{"formula": "GdO2", "sg": "C2/m", "case": "(010) surface, 3.9 Å film", "xc": "HSE06", "total magnetic moment per atom [μB per atom]": 2.33}
{"formula": "cubic Na3LiCa4Tl4Sn4", "sg": "P-43m", "xc": "optB88-vdW", "remark": "doubtful: it includes the strain energy of another functional's geometry", "NaCaTlSn–LiCaTlSn mixing energy (F-43m endmembers as reference) [meV per atom]": 0.890}